Calculated properties

At the r2SCAN on HSE06 geometries level, As_O in c-diindium trioxide (charge +2, spin 1/2, about C1 symmetry, nucleus: O with 4 In at 2.14 to 2.24 Å, 3.56 Å from the atom with the most spin) (remark: this charge is never the stable one) shows an eQV_zz/h at the ¹⁷O nucleus of 1.54 MHz and a N↑ − N↓ in the atom's Voronoi cell of 0.040 electrons.

At the rev-vdW-DF2 level, subsurface interstitial P under the Si-terminated C49-TiSi2(021) surface (axes a < c < b, 1.2 P atoms/nm², most stable site up to 2.37 Å deep) (remark: the real surface would probably be partly covered by its own adatoms; a host atom moved far off its site; metastable, as a structure with a displaced host atom lies over 1 eV lower) shows a maximum host-atom displacement Δr_max of 1.33 Å and an elastic energy of the host crystal of 3.02 eV.

According to RPBE + defect scattering theory, P on Si's site near Si on Ni's site in dinickel silicide (Ni2Si) (Pnma) (replacing one 4c Ni atom whose nearest neighbor is Si at 2.32 Å) (remark: not checked against measurements) has a Tr(Δρ_0)/(3c) (c → 0) of 28.6 μΩ cm per at.%.

At the transition-state theory on RPBE//r2SCAN+rVV10 level, the reaction WF6 → WF5* + F* (dissociative adsorption) on InAs(110) surface, no adsorbates or surface termination groups (A = 1.57 nm² per surface cell) (remark: r2SCAN+rVV10 missed its lab check on barriers) shows a lg(r/s⁻¹) per free surface site, gas → TS, 1 Torr, 100 °C of -17.4, a lg(r/s⁻¹) per free surface site, gas → TS, 1 Torr, 200 °C of -13.4, a lg(r/s⁻¹) per free surface site, gas → TS, 1 Torr, 300 °C of -10.8 and a lg(r/s⁻¹) per free surface site, gas → TS, 1 Torr, 400 °C of -9.0.